crystal	system	theory	remark	result
amorphous ternary oxide containing indium and zinc in a mole ratio of 1 to 1	O atom (neighbours Zn at 1.97 Å (which has 4 O), In at 2.07 Å (6 O), Zn at 2.08 Å (4 O), In at 2.31 Å (6 O)), defect-free, quenched sample 5, 1 eV broadening, energy scale calibrated to ZnO's measured peak	r²SCAN with half a core hole	such values missed their lab check; a learned potential made the glass	X-ray absorption onset E_onset at the O K edge (0.25 Mb criterion) 531.59 eV; center of gravity of the O K-edge absorption from 528 to 548 eV 538.31 eV; position of the 1st of 2 absorption peaks at the O K edge 534.9 eV; O K-edge NEXAFS peak energy (2nd peak out of 2) 537.7 eV
amorphous In-Ga-Zn oxide (In:Ga:Zn = 2:1:2)	O atom (neighbours Zn at 2.00 Å (which has 4 O), Zn at 2.08 Å (6 O), In at 2.11 Å (5 O), In at 2.16 Å (5 O); 2.46 Å from the defect) at an O vacancy (charge +2; the missing O was bonded to 2 In and 1 Zn; nearest metals In at 2.3 Å, Zn at 2.6 Å, Zn at 2.8 Å, In at 2.9 Å and Zn at 3.2 Å), 1 eV broadening, energy scale calibrated to ZnO's measured peak	LAK with a full core hole on r²SCAN geometries	such values missed their lab check; a learned potential made the glass	X-ray absorption onset E_onset at the O K edge (0.25 Mb criterion) 531.43 eV; center of gravity of the O K-edge absorption from 528 to 548 eV 538.33 eV; position of the 1st of 2 absorption peaks at the O K edge 535.0 eV; O K-edge NEXAFS peak energy (2nd peak out of 2) 539.7 eV
amorphous In-Ga-Zn-O (In:Ga:Zn = 1:3:2)	O atom (neighbours Zn at 1.99 Å (which has 4 O), Zn at 2.03 Å (4 O), Zn at 2.05 Å (4 O), In at 2.11 Å (5 O)), defect-free, quenched sample 5, 1 eV broadening, energy scale calibrated to ZnO's measured peak	r²SCAN with a full core hole	such values missed their lab check; a learned potential made the glass	X-ray absorption onset E_onset at the O K edge (0.25 Mb criterion) 531.73 eV; center of gravity of the O K-edge absorption from 528 to 548 eV 538.41 eV; position of the 1st of 3 absorption peaks at the O K edge 533.7 eV; O K-edge NEXAFS peak energy (2nd peak out of 3) 536.8 eV; position of the 3rd of 3 oxygen K-edge X-ray absorption peaks 544.0 eV
amorphous ternary oxide containing indium and gallium in a mole ratio of 2 to 1	O atom (neighbours Ga at 1.90 Å (which has 5 O), In at 2.13 Å (5 O), In at 2.23 Å (6 O), In at 2.52 Å (7 O)), defect-free, quenched sample 7, 1 eV broadening, energy scale calibrated to ZnO's measured peak	r²SCAN with half a core hole	such values missed their lab check; a learned potential made the glass	X-ray absorption onset E_onset at the O K edge (0.25 Mb criterion) 531.51 eV; center of gravity of the O K-edge absorption from 528 to 548 eV 538.72 eV; position of the 1st of 3 absorption peaks at the O K edge 533.2 eV; O K-edge NEXAFS peak energy (2nd peak out of 3) 537.9 eV; position of the 3rd of 3 oxygen K-edge X-ray absorption peaks 545.9 eV
amorphous In-Ga-Zn-O (In:Ga:Zn = 2:3:1)	O atom (neighbours Ga at 1.83 Å (which has 4 O), Ga at 1.92 Å (5 O), In at 2.40 Å (6 O)), defect-free, quenched sample 4, 1 eV broadening, energy scale calibrated to ZnO's measured peak	r²SCAN with a full core hole	such values missed their lab check; a learned potential made the glass	X-ray absorption onset E_onset at the O K edge (0.25 Mb criterion) 532.08 eV; center of gravity of the O K-edge absorption from 528 to 548 eV 538.58 eV; position of the 1st of 4 absorption peaks at the O K edge 534.1 eV; O K-edge NEXAFS peak energy (2nd peak out of 4) 536.6 eV; position of the 3rd of 4 oxygen K-edge X-ray absorption peaks 539.6 eV; energy of the 4th of 4 peaks in the oxygen K-edge X-ray absorption spectrum 545.9 eV
amorphous ternary oxide containing indium and gallium in a mole ratio of 3 to 1	O atom (neighbours Ga at 2.10 Å (which has 5 O), In at 2.20 Å (5 O), In at 2.21 Å (5 O), In at 2.21 Å (6 O)), defect-free, quenched sample 8, 1 eV broadening, energy scale calibrated to ZnO's measured peak	LAK with a full core hole on r²SCAN geometries	such values missed their lab check; a learned potential made the glass	X-ray absorption onset E_onset at the O K edge (0.25 Mb criterion) 532.03 eV; center of gravity of the O K-edge absorption from 528 to 548 eV 538.29 eV; position of the 1st of 2 absorption peaks at the O K edge 533.8 eV; O K-edge NEXAFS peak energy (2nd peak out of 2) 539.4 eV
amorphous In-Ga-Zn-O (In:Ga:Zn = 1:4:1)	O atom (neighbours Ga at 1.84 Å (which has 4 O), Zn at 1.92 Å (4 O), In at 2.26 Å (5 O)), defect-free, quenched sample 5, 1 eV broadening, energy scale calibrated to ZnO's measured peak	r²SCAN with half a core hole	such values missed their lab check; a learned potential made the glass	X-ray absorption onset E_onset at the O K edge (0.25 Mb criterion) 531.90 eV; center of gravity of the O K-edge absorption from 528 to 548 eV 538.68 eV; position of the 1st of 2 absorption peaks at the O K edge 535.1 eV; O K-edge NEXAFS peak energy (2nd peak out of 2) 543.0 eV
amorphous In-Ga-Zn-O (In:Ga:Zn = 2:1:3)	O atom (neighbours Ga at 1.82 Å (which has 4 O), Zn at 1.95 Å (5 O), Zn at 2.06 Å (4 O), In at 2.14 Å (6 O)), defect-free, quenched sample 5, 1 eV broadening, energy scale calibrated to ZnO's measured peak	LAK with a full core hole on r²SCAN geometries	such values missed their lab check; a learned potential made the glass	X-ray absorption onset E_onset at the O K edge (0.25 Mb criterion) 532.74 eV; center of gravity of the O K-edge absorption from 528 to 548 eV 539.03 eV; position of the 1st of 3 absorption peaks at the O K edge 534.8 eV; O K-edge NEXAFS peak energy (2nd peak out of 3) 538.3 eV; position of the 3rd of 3 oxygen K-edge X-ray absorption peaks 542.2 eV
amorphous Ga-Zn oxide (Ga:Zn = 5:1)	O atom (neighbours Ga at 1.87 Å (which has 4 O), Ga at 1.87 Å (4 O), Zn at 1.97 Å (4 O); 2.53 Å from the defect) at an O vacancy (charge 0; the missing O was bonded to 2 Ga and 1 Zn; nearest metals Ga at 1.4 Å, Ga at 1.6 Å, Zn at 2.3 Å, Ga at 2.8 Å and Ga at 3.2 Å), 1 eV broadening, energy scale calibrated to ZnO's measured peak	LAK with a full core hole on r²SCAN geometries	such values missed their lab check; a learned potential made the glass	X-ray absorption onset E_onset at the O K edge (0.25 Mb criterion) 532.93 eV; center of gravity of the O K-edge absorption from 528 to 548 eV 538.50 eV; position of the 1st of 2 absorption peaks at the O K edge 534.8 eV; O K-edge NEXAFS peak energy (2nd peak out of 2) 545.9 eV
amorphous ternary oxide containing gallium and zinc in a mole ratio of 1 to 2	O atom (neighbours Ga at 1.84 Å (which has 4 O), Ga at 1.84 Å (4 O), Zn at 1.96 Å (4 O)), defect-free, quenched sample 1, 1 eV broadening, energy scale calibrated to ZnO's measured peak	LAK with a full core hole on r²SCAN geometries	such values missed their lab check; a learned potential made the glass	X-ray absorption onset E_onset at the O K edge (0.25 Mb criterion) 532.69 eV; center of gravity of the O K-edge absorption from 528 to 548 eV 538.68 eV; O K-edge absorption peak energy (single peak) 535.7 eV
amorphous ternary oxide containing gallium and zinc in a mole ratio of 2 to 1	O atom (neighbours Ga at 1.86 Å (which has 4 O), Ga at 1.90 Å (5 O), Ga at 2.04 Å (5 O); 3.81 Å from the defect) at an O vacancy (charge 0; the missing O was bonded to 3 Ga; nearest metals Ga at 1.4 Å, Ga at 1.6 Å, Ga at 2.3 Å, Zn at 3.2 Å and Ga at 3.3 Å), 1 eV broadening, energy scale calibrated to ZnO's measured peak	LAK with a full core hole on r²SCAN geometries	such values missed their lab check; a learned potential made the glass	X-ray absorption onset E_onset at the O K edge (0.25 Mb criterion) 532.44 eV; center of gravity of the O K-edge absorption from 528 to 548 eV 538.73 eV; position of the 1st of 3 absorption peaks at the O K edge 534.8 eV; O K-edge NEXAFS peak energy (2nd peak out of 3) 540.9 eV; position of the 3rd of 3 oxygen K-edge X-ray absorption peaks 545.7 eV
amorphous InGaZnO4 of low density (4.75 g/cm³)	O atom (neighbours Zn at 1.99 Å (which has 4 O), In at 2.03 Å (5 O), In at 2.08 Å (5 O)), defect-free, quenched sample 7, 1 eV broadening, energy scale calibrated to ZnO's measured peak	r²SCAN with half a core hole	such values missed their lab check; a learned potential made the glass	X-ray absorption onset E_onset at the O K edge (0.25 Mb criterion) 531.22 eV; center of gravity of the O K-edge absorption from 528 to 548 eV 538.35 eV; position of the 1st of 3 absorption peaks at the O K edge 533.5 eV; O K-edge NEXAFS peak energy (2nd peak out of 3) 536.6 eV; position of the 3rd of 3 oxygen K-edge X-ray absorption peaks 543.8 eV
amorphous In-Ga-Zn-O (In:Ga:Zn = 3:1:1)	O atom (neighbours In at 2.10 Å (which has 6 O), Zn at 2.11 Å (4 O), In at 2.12 Å (5 O), In at 2.23 Å (6 O)), defect-free, quenched sample 8, 1 eV broadening, energy scale calibrated to ZnO's measured peak	LAK with a full core hole on r²SCAN geometries	such values missed their lab check; a learned potential made the glass	X-ray absorption onset E_onset at the O K edge (0.25 Mb criterion) 531.84 eV; center of gravity of the O K-edge absorption from 528 to 548 eV 538.05 eV; position of the 1st of 3 absorption peaks at the O K edge 533.8 eV; O K-edge NEXAFS peak energy (2nd peak out of 3) 537.2 eV; position of the 3rd of 3 oxygen K-edge X-ray absorption peaks 539.0 eV
amorphous In-Ga-Zn-O (In:Ga:Zn = 1:3:6)	O atom (neighbours Zn at 1.86 Å (which has 4 O), Zn at 1.87 Å (4 O), Zn at 1.93 Å (4 O)), defect-free, quenched sample 8, 1 eV broadening, energy scale calibrated to ZnO's measured peak	LAK with a full core hole on r²SCAN geometries	such values missed their lab check; a learned potential made the glass	X-ray absorption onset E_onset at the O K edge (0.25 Mb criterion) 531.74 eV; center of gravity of the O K-edge absorption from 528 to 548 eV 538.66 eV; position of the 1st of 3 absorption peaks at the O K edge 534.7 eV; O K-edge NEXAFS peak energy (2nd peak out of 3) 536.8 eV; position of the 3rd of 3 oxygen K-edge X-ray absorption peaks 543.0 eV
amorphous In-Ga-Zn-O (In:Ga:Zn = 3:1:2)	O atom (neighbours In at 2.13 Å (which has 5 O), In at 2.17 Å (5 O), Zn at 2.20 Å (5 O), In at 2.22 Å (5 O)), defect-free, quenched sample 7, 1 eV broadening, energy scale calibrated to ZnO's measured peak	r²SCAN with a full core hole	such values missed their lab check; a learned potential made the glass	X-ray absorption onset E_onset at the O K edge (0.25 Mb criterion) 530.75 eV; center of gravity of the O K-edge absorption from 528 to 548 eV 538.30 eV; position of the 1st of 3 absorption peaks at the O K edge 532.3 eV; O K-edge NEXAFS peak energy (2nd peak out of 3) 537.2 eV; position of the 3rd of 3 oxygen K-edge X-ray absorption peaks 540.2 eV
amorphous Ga-Zn oxide (Ga:Zn = 1:5)	O atom (neighbours Zn at 1.87 Å (which has 4 O), Zn at 1.89 Å (4 O), Zn at 1.90 Å (4 O)), defect-free, quenched sample 3, 1 eV broadening, energy scale calibrated to ZnO's measured peak	r²SCAN with a full core hole	such values missed their lab check; a learned potential made the glass	X-ray absorption onset E_onset at the O K edge (0.25 Mb criterion) 531.70 eV; center of gravity of the O K-edge absorption from 528 to 548 eV 538.71 eV; position of the 1st of 3 absorption peaks at the O K edge 534.8 eV; O K-edge NEXAFS peak energy (2nd peak out of 3) 542.4 eV; position of the 3rd of 3 oxygen K-edge X-ray absorption peaks 544.4 eV
amorphous In-Ga-Zn oxide (In:Ga:Zn = 2:1:1)	O atom (neighbours Ga at 1.89 Å (which has 5 O), Zn at 2.07 Å (5 O), Zn at 2.09 Å (4 O), In at 2.14 Å (5 O)), defect-free, quenched sample 6, 1 eV broadening, energy scale calibrated to ZnO's measured peak	r²SCAN with a full core hole	such values missed their lab check; a learned potential made the glass	X-ray absorption onset E_onset at the O K edge (0.25 Mb criterion) 532.36 eV; center of gravity of the O K-edge absorption from 528 to 548 eV 538.38 eV; position of the 1st of 2 absorption peaks at the O K edge 534.4 eV; O K-edge NEXAFS peak energy (2nd peak out of 2) 537.1 eV
amorphous In-Ga-Zn-O (In:Ga:Zn = 4:2:3)	O atom (neighbours Zn at 1.95 Å (which has 4 O), Zn at 2.04 Å (4 O), In at 2.13 Å (6 O), In at 2.32 Å (6 O)), defect-free, quenched sample 5, 1 eV broadening, energy scale calibrated to ZnO's measured peak	r²SCAN with a full core hole	such values missed their lab check; a learned potential made the glass	X-ray absorption onset E_onset at the O K edge (0.25 Mb criterion) 531.90 eV; center of gravity of the O K-edge absorption from 528 to 548 eV 538.36 eV; position of the 1st of 2 absorption peaks at the O K edge 533.5 eV; O K-edge NEXAFS peak energy (2nd peak out of 2) 539.0 eV
amorphous In-Ga oxide (In:Ga = 1:5)	O atom (neighbours Ga at 1.88 Å (which has 4 O), Ga at 1.90 Å (4 O), Ga at 1.93 Å (4 O); 3.81 Å from the defect) at an O vacancy (charge +2; the missing O was bonded to 3 Ga; nearest metals Ga at 1.7 Å, Ga at 2.1 Å, Ga at 2.2 Å, Ga at 2.5 Å and Ga at 3.3 Å), 1 eV broadening, energy scale calibrated to ZnO's measured peak	r²SCAN with half a core hole	such values missed their lab check; a learned potential made the glass	X-ray absorption onset E_onset at the O K edge (0.25 Mb criterion) 532.98 eV; center of gravity of the O K-edge absorption from 528 to 548 eV 539.06 eV; position of the 1st of 3 absorption peaks at the O K edge 535.6 eV; O K-edge NEXAFS peak energy (2nd peak out of 3) 537.4 eV; position of the 3rd of 3 oxygen K-edge X-ray absorption peaks 540.7 eV
amorphous ternary oxide containing indium and zinc in a mole ratio of 5 to 1	O atom (neighbours In at 2.16 Å (which has 6 O), In at 2.16 Å (6 O), In at 2.18 Å (6 O)), defect-free, quenched sample 5, 1 eV broadening, energy scale calibrated to ZnO's measured peak	LAK with a full core hole on r²SCAN geometries	such values missed their lab check; a learned potential made the glass	X-ray absorption onset E_onset at the O K edge (0.25 Mb criterion) 530.79 eV; center of gravity of the O K-edge absorption from 528 to 548 eV 537.95 eV; position of the 1st of 2 absorption peaks at the O K edge 532.5 eV; O K-edge NEXAFS peak energy (2nd peak out of 2) 537.2 eV
amorphous In-Ga-Zn-O (In:Ga:Zn = 5:1:3)	O atom (neighbours Zn at 1.98 Å (which has 4 O), In at 2.10 Å (5 O), In at 2.26 Å (5 O), In at 2.28 Å (5 O)), defect-free, quenched sample 5, 1 eV broadening, energy scale calibrated to ZnO's measured peak	r²SCAN with half a core hole	such values missed their lab check; a learned potential made the glass	X-ray absorption onset E_onset at the O K edge (0.25 Mb criterion) 531.42 eV; center of gravity of the O K-edge absorption from 528 to 548 eV 538.45 eV; position of the 1st of 2 absorption peaks at the O K edge 533.9 eV; O K-edge NEXAFS peak energy (2nd peak out of 2) 540.0 eV
amorphous Ga2O3	O atom (neighbours Ga at 1.87 Å (which has 4 O), Ga at 1.91 Å (3 O), Ga at 1.95 Å (5 O); 3.55 Å from the defect) at an O vacancy (charge 0; the missing O was bonded to 4 Ga; nearest metals Ga at 2.0 Å, Ga at 2.1 Å, Ga at 2.3 Å, Ga at 2.3 Å and Ga at 3.1 Å), 1 eV broadening, energy scale calibrated to ZnO's measured peak	LAK with a full core hole on r²SCAN geometries	such values missed their lab check; a learned potential made the glass	X-ray absorption onset E_onset at the O K edge (0.25 Mb criterion) 531.91 eV; center of gravity of the O K-edge absorption from 528 to 548 eV 538.75 eV; position of the 1st of 2 absorption peaks at the O K edge 535.4 eV; O K-edge NEXAFS peak energy (2nd peak out of 2) 539.7 eV
amorphous Ga-Zn oxide (Ga:Zn = 1:1)	O atom (neighbours Ga at 1.82 Å (which has 4 O), Ga at 1.93 Å (5 O), Zn at 1.97 Å (4 O)), defect-free, quenched sample 6, 1 eV broadening, energy scale calibrated to ZnO's measured peak	r²SCAN with a full core hole	such values missed their lab check; a learned potential made the glass	X-ray absorption onset E_onset at the O K edge (0.25 Mb criterion) 532.30 eV; center of gravity of the O K-edge absorption from 528 to 548 eV 538.89 eV; position of the 1st of 4 absorption peaks at the O K edge 534.2 eV; O K-edge NEXAFS peak energy (2nd peak out of 4) 536.3 eV; position of the 3rd of 4 oxygen K-edge X-ray absorption peaks 538.6 eV; energy of the 4th of 4 peaks in the oxygen K-edge X-ray absorption spectrum 543.0 eV
amorphous ternary oxide containing indium and gallium in a mole ratio of 1 to 2	O atom (neighbours Ga at 1.83 Å (which has 4 O), In at 2.07 Å (4 O), In at 2.13 Å (6 O)), defect-free, quenched sample 1, 1 eV broadening, energy scale calibrated to ZnO's measured peak	LAK with a full core hole on r²SCAN geometries	such values missed their lab check; a learned potential made the glass	X-ray absorption onset E_onset at the O K edge (0.25 Mb criterion) 532.17 eV; center of gravity of the O K-edge absorption from 528 to 548 eV 538.25 eV; position of the 1st of 2 absorption peaks at the O K edge 533.7 eV; O K-edge NEXAFS peak energy (2nd peak out of 2) 536.6 eV
amorphous In-Ga-Zn-O (In:Ga:Zn = 10:1:1)	O atom (of a hydroxyl; neighbours In at 2.01 Å (which has 5 O), In at 2.16 Å (6 O), In at 2.49 Å (5 O); H at 1.043 Å; 1.04 Å from the defect) at interstitial H (charge +1; as a hydroxyl; nearest metals In at 2.5 Å, In at 2.6 Å, In at 2.6 Å, In at 2.7 Å and In at 3.2 Å), 1 eV broadening, energy scale calibrated to ZnO's measured peak	r²SCAN with half a core hole	such values missed their lab check; a learned potential made the glass	X-ray absorption onset E_onset at the O K edge (0.25 Mb criterion) 532.43 eV; center of gravity of the O K-edge absorption from 528 to 548 eV 540.44 eV; position of the 1st of 2 absorption peaks at the O K edge 533.9 eV; O K-edge NEXAFS peak energy (2nd peak out of 2) 542.3 eV
amorphous In-Ga-Zn-O (In:Ga:Zn = 1:1:2)	O atom (neighbours Ga at 1.86 Å (which has 4 O), Zn at 1.97 Å (4 O), Zn at 2.10 Å (4 O), In at 2.39 Å (6 O)), defect-free, quenched sample 7, 1 eV broadening, energy scale calibrated to ZnO's measured peak	r²SCAN with half a core hole	such values missed their lab check; a learned potential made the glass	X-ray absorption onset E_onset at the O K edge (0.25 Mb criterion) 532.75 eV; center of gravity of the O K-edge absorption from 528 to 548 eV 538.67 eV; position of the 1st of 2 absorption peaks at the O K edge 534.8 eV; O K-edge NEXAFS peak energy (2nd peak out of 2) 545.9 eV
amorphous In-Zn oxide (In:Zn = 1:3)	O atom (neighbours Zn at 1.97 Å (which has 4 O), Zn at 2.02 Å (4 O), Zn at 2.04 Å (4 O), In at 2.22 Å (6 O)), defect-free, quenched sample 5, 1 eV broadening, energy scale calibrated to ZnO's measured peak	r²SCAN with half a core hole	such values missed their lab check; a learned potential made the glass	X-ray absorption onset E_onset at the O K edge (0.25 Mb criterion) 531.85 eV; center of gravity of the O K-edge absorption from 528 to 548 eV 538.35 eV; position of the 1st of 2 absorption peaks at the O K edge 536.4 eV; O K-edge NEXAFS peak energy (2nd peak out of 2) 544.9 eV
amorphous In-Ga-Zn oxide (In:Ga:Zn = 3:2:1)	O atom (neighbours Ga at 1.92 Å (which has 5 O), In at 2.09 Å (5 O), In at 2.16 Å (6 O), In at 2.47 Å (5 O); 3.69 Å from the defect) at an O vacancy (charge +2; the missing O was bonded to 2 In and 2 Ga; nearest metals In at 2.2 Å, Ga at 2.2 Å, Ga at 2.3 Å, In at 2.4 Å and In at 3.0 Å), 1 eV broadening, energy scale calibrated to ZnO's measured peak	LAK with a full core hole on r²SCAN geometries	such values missed their lab check; a learned potential made the glass; includes a lasting rearrangement of the glass	X-ray absorption onset E_onset at the O K edge (0.25 Mb criterion) 531.85 eV; center of gravity of the O K-edge absorption from 528 to 548 eV 538.70 eV; position of the 1st of 4 absorption peaks at the O K edge 533.3 eV; O K-edge NEXAFS peak energy (2nd peak out of 4) 536.0 eV; position of the 3rd of 4 oxygen K-edge X-ray absorption peaks 538.1 eV; energy of the 4th of 4 peaks in the oxygen K-edge X-ray absorption spectrum 546.1 eV
amorphous ternary oxide containing indium and gallium in a mole ratio of 1 to 1	O atom (neighbours Ga at 2.01 Å (which has 4 O), In at 2.17 Å (5 O), In at 2.19 Å (6 O), In at 2.22 Å (5 O); 1.63 Å from the defect) at an O vacancy (charge +2; the missing O was bonded to 4 In; nearest metals In at 2.1 Å, In at 2.2 Å, In at 2.2 Å, In at 2.2 Å and Ga at 3.4 Å), 1 eV broadening, energy scale calibrated to ZnO's measured peak	LAK with a full core hole on r²SCAN geometries	such values missed their lab check; a learned potential made the glass	X-ray absorption onset E_onset at the O K edge (0.25 Mb criterion) 532.05 eV; center of gravity of the O K-edge absorption from 528 to 548 eV 538.23 eV; position of the 1st of 4 absorption peaks at the O K edge 533.7 eV; O K-edge NEXAFS peak energy (2nd peak out of 4) 536.8 eV; position of the 3rd of 4 oxygen K-edge X-ray absorption peaks 541.3 eV; energy of the 4th of 4 peaks in the oxygen K-edge X-ray absorption spectrum 546.6 eV